Within r2SCAN, Ba4Bi3InO12 (Im-3m) is found to have an ε_2^inter(3 eV) of 2.0 and an ε_2^inter(5 eV) of 2.6.
Ag4Te3 (Fd-3m) was studied in r²SCAN+rVV10, where its ε_2^inter(3 eV) equals 4.9 and its ε_2^inter(5 eV) equals 8.3.
Within r2SCAN, Mg2ZrRh4Sn (P4/mmm) is found to have an ε_2^inter(0.5 eV) of 38, an ε_2^inter(0.75 eV) of 27, an ε_2^inter(1 eV) of 27, an ε_2^inter(1.25 eV) of 24, an ε_2^inter(1.5 eV) of 23 and an ε_2^inter(2 eV) of 21.
Within r2SCAN, CoIr₂La₆Rh (#146) is found to have an ε_2^inter(0.5 eV) of 48, an ε_2^inter(0.75 eV) of 34, an ε_2^inter(1 eV) of 32, an ε_2^inter(1.25 eV) of 27, an ε_2^inter(1.5 eV) of 24 and an ε_2^inter(2 eV) of 17.
Within r2SCAN, SSe₂Zr₂ (#15) is found to have an ε_2^inter(0.5 eV) of 21, an ε_2^inter(0.75 eV) of 24, an ε_2^inter(1 eV) of 24, an ε_2^inter(1.25 eV) of 9.9, an ε_2^inter(1.5 eV) of 5.1 and an ε_2^inter(2 eV) of 6.1.
Ba3Pd4Bi2Sb2 (P-3m1) was studied in r²SCAN+rVV10, where its ε_2^inter(3 eV) equals 5.2 and its ε_2^inter(5 eV) equals 7.0.
Within r2SCAN, Ca2GaN (P21/m) is found to have an ε_2^inter(0.5 eV) of 22, an ε_2^inter(0.75 eV) of 7.1, an ε_2^inter(1 eV) of 3.2, an ε_2^inter(1.25 eV) of 3.6, an ε_2^inter(1.5 eV) of 3.4 and an ε_2^inter(2 eV) of 3.6.
Ir₅PtTi₂ (#55) was studied in r2SCAN, where its ε_2^inter(0.5 eV) equals 68, its ε_2^inter(0.75 eV) equals 30, its ε_2^inter(1 eV) equals 34, its ε_2^inter(1.25 eV) equals 39, its ε_2^inter(1.5 eV) equals 26 and its ε_2^inter(2 eV) equals 41.
Ag₂GaMg (#225) was studied in r2SCAN, where its ε_2^inter(3 eV) equals 18 and its ε_2^inter(5 eV) equals 2.3.
Within r2SCAN, Cu₂HfIn (#225) is found to have an ε_2^inter(3 eV) of 11 and an ε_2^inter(5 eV) of 14.
Ca₃Ge₄Ni₄ (#71) was studied in r2SCAN, where its ε_2^inter(0.5 eV) equals 79, its ε_2^inter(0.75 eV) equals 35, its ε_2^inter(1 eV) equals 29, its ε_2^inter(1.25 eV) equals 24, its ε_2^inter(1.5 eV) equals 16 and its ε_2^inter(2 eV) equals 10.
Within r2SCAN, AlBi₃Hf₂ (#115) is found to have an ε_2^inter(0.5 eV) of 44, an ε_2^inter(0.75 eV) of 25, an ε_2^inter(1 eV) of 22, an ε_2^inter(1.25 eV) of 17, an ε_2^inter(1.5 eV) of 17 and an ε_2^inter(2 eV) of 17.
AuGa₃Mg (#11) was studied in r2SCAN, where its ε_2^inter(0.5 eV) equals 93, its ε_2^inter(0.75 eV) equals 75, its ε_2^inter(1 eV) equals 60, its ε_2^inter(1.25 eV) equals 57, its ε_2^inter(1.5 eV) equals 56 and its ε_2^inter(2 eV) equals 38.
La2RhZn5 (Cmcm) was studied in r2SCAN, where its ε_2^inter(3 eV) equals 12 and its ε_2^inter(5 eV) equals 6.9.
Al₃La₄Zn (#166) was studied in r2SCAN, where its ε_2^inter(0.5 eV) equals 25, its ε_2^inter(0.75 eV) equals 17, its ε_2^inter(1 eV) equals 31, its ε_2^inter(1.25 eV) equals 42, its ε_2^inter(1.5 eV) equals 38 and its ε_2^inter(2 eV) equals 23.
C₂TaV₃ (#74) was studied in r2SCAN, where its ε_2^inter(0.5 eV) equals 62, its ε_2^inter(0.75 eV) equals 39, its ε_2^inter(1 eV) equals 35, its ε_2^inter(1.25 eV) equals 31, its ε_2^inter(1.5 eV) equals 25 and its ε_2^inter(2 eV) equals 21.
LuPt (#62) was studied in r2SCAN, where its ε_2^inter(0.5 eV) equals 37, its ε_2^inter(0.75 eV) equals 35, its ε_2^inter(1 eV) equals 41, its ε_2^inter(1.25 eV) equals 35, its ε_2^inter(1.5 eV) equals 20 and its ε_2^inter(2 eV) equals 14.
Within r2SCAN, Au₃Cu₂In (#65) is found to have an ε_2^inter(0.5 eV) of 61, an ε_2^inter(0.75 eV) of 16, an ε_2^inter(1 eV) of 14, an ε_2^inter(1.25 eV) of 8.2, an ε_2^inter(1.5 eV) of 4.8 and an ε_2^inter(2 eV) of 7.0.
Ca₂LaSe₄Y (#10) was studied in r²SCAN+rVV10, where its ε_2^inter(0.5 eV) equals 1.4, its ε_2^inter(0.75 eV) equals 2.8, its ε_2^inter(1 eV) equals 6.2, its ε_2^inter(1.25 eV) equals 2.2, its ε_2^inter(1.5 eV) equals 1.4 and its ε_2^inter(2 eV) equals 1.6.
Within r2SCAN, Ti2NbIr (Fm-3m) is found to have an ε_2^inter(0.5 eV) of 111, an ε_2^inter(0.75 eV) of 88, an ε_2^inter(1 eV) of 32, an ε_2^inter(1.25 eV) of 22, an ε_2^inter(1.5 eV) of 24 and an ε_2^inter(2 eV) of 23.
AlIrSc₂ (#123) was studied in r2SCAN, where its ε_2^inter(3 eV) equals 13 and its ε_2^inter(5 eV) equals 12.
Pt₆ScZn₅ (#65) was studied in r2SCAN, where its ε_2^inter(3 eV) equals 14 and its ε_2^inter(5 eV) equals 8.1.
Within r2SCAN, Al₄C₄Zr (#164) is found to have an ε_2^inter(0.5 eV) of 4.3, an ε_2^inter(0.75 eV) of 3.4, an ε_2^inter(1 eV) of 3.8, an ε_2^inter(1.25 eV) of 6.1, an ε_2^inter(1.5 eV) of 6.1 and an ε_2^inter(2 eV) of 9.2.
Lu2Fe2O7 (Fd-3m) was studied in r²SCAN+U, where its ε_2^inter(0.5 eV) equals 7.3, its ε_2^inter(0.75 eV) equals 11, its ε_2^inter(1 eV) equals 10, its ε_2^inter(1.25 eV) equals 6.7, its ε_2^inter(1.5 eV) equals 4.2 and its ε_2^inter(2 eV) equals 2.8.